Calculated properties

We ran PBE+U on Gd₁₁Pd₄Zn₉ (Cmmm) and found that its largest spin moment on one atom is 7.070 μB.

When EuPdPtAs₂ (P4/nmm) (-3% equibiaxial strain in (001)) is calculated with PBE, the largest spin moment on one atom is 6.493 μB, the energy relative to the unstrained cell is 8.002 meV/atom and the mean in-plane stress, positive in tension is -1.486 GPa.

We ran LDA on CdMnSeTe (R3m) (+1% uniaxial strain along [0001]) (remark: not the ground state) and found that its largest spin moment on one atom is 4.719 μB, its energy relative to the unstrained cell is 0.470 meV/atom and its uniaxial stress, positive in tension is 0.535 GPa.

We ran PBE on VNb₂TaO₈ (P2/m) (-1% equibiaxial strain in (100)) and found that its largest spin moment on one atom is 1.526 μB, its energy relative to the unstrained cell is 1.795 meV/atom and its mean in-plane stress, positive in tension is -2.289 GPa.